DFT results

According to PBEsol, Nb<sub>3</sub>Mo<sub>5</sub> [Imm2] has a mean atomic volume of 16.1 Å³/atom.
According to HSE06, InTlF<sub>6</sub> [R-3] has a formation energy from the elements of -2.26 eV/atom.
At the r2SCAN+SOC level, YFeB [P4/nmm] (4 GPa) shows a mean density of states in a window of roughly ±0.2 eV centred on E<sub>F</sub> of 0.736 states/eV per atom, a largest single-site spin moment (m<sub>max</sub>) of 1.375 μB and a maximum on-site orbital magnetic moment (absolute value) of 0.027 μB.
According to r2SCAN+D3(BJ), Ti<sub>3</sub>ZrS<sub>3</sub>Se<sub>5</sub> [Cm] (8 GPa) has a first-shell S bond distance (max.) of 2.484 angstrom and a relative volume variation of -13.25 %.
According to r²SCAN, Ti2NbSb [Ama2] has a mean atomic volume of 17.9 Å³/atom.
At the HSE06 level, MgHgS<sub>2</sub> [P3m1] shows a computed band gap of 1.73 eV.
According to PET-MAD-S 1.6 (machine-learned potential), Ba<sub>2</sub>TeSe [P4/mmm] has a mean atomic volume of 34.8 Å³/atom.
According to HSE06, La<sub>2</sub>TiZnAs<sub>2</sub>O<sub>2</sub> [P-4m2] (-0.75% uniaxial strain parallel to [100]) has a mean density of states in a window of roughly ±0.2 eV centred on E<sub>F</sub> of 0.348 states/eV per atom, an energy difference ΔE with respect to the unstrained lattice of 0.447 meV/atom and a uniaxial stress σ (positive in tension) of -0.985 GPa.